transition-state theory on r²SCAN+rVV10 (no better than guessing on published processes) gives the initial uptake of RuO4 after the inhibitor N,N-dimethylaniline (100 Pa; a full layer wherever it stays) on bare Ru(0001) versus amorphous SiO2 with 4.1 OH per nm² (precursor at 10 Pa) (remark: this method missed its lab check on sticking probabilities; first steps on ideal surfaces, not a film's selectivity; one patch of a glass that a learned potential made; the limits are for a further step that takes 1 s or no time; the slab has a lower form; this approach missed its lab check on selectivity; uptake on Ru(0001) may be too high) a lower bound on log10(r_uptake on Ru(0001) / r_uptake on SiO2) at 150 °C of 11.3, a lower bound on log10(r_uptake on Ru(0001) / r_uptake on SiO2) at 250 °C of 10.0, a lower bound on log10(r_uptake on Ru(0001) / r_uptake on SiO2) at 350 °C of 9.1, an upper bound for the uptake rate on Ru(0001) relative to that on SiO2, as log10, at 150 °C of 23.4, an upper bound for the uptake rate on Ru(0001) relative to that on SiO2, as log10, at 250 °C of 22.0 and an upper bound for the uptake rate on Ru(0001) relative to that on SiO2, as log10, at 350 °C of 21.1.